DFT results

| Crystal | Symmetry | Functional | Formation enthalpy [eV per atom] |
|---|---|---|---|
| Ti3Ru4Si | Im-3m | r²SCAN | -0.9 |